First-principles data

At the MS2 level, tetragonal Ti6Mo3WRh2 (I4mm) (remark: doubtful: it includes the strain energy of another functional's geometry) shows an E_mix (ref. Ti3Mo2Rh and Ti3W2Rh, both P4/mmm) of 0.175 meV per atom. At the DFT-LDA level, tetragonal Ti3MoWRh (I4/mmm) (remark: doubtful: it includes the strain energy of another functional's geometry) shows an E_mix (ref. Ti3Mo2Rh and Ti3W2Rh, both P4/mmm) of 2.939 meV per atom.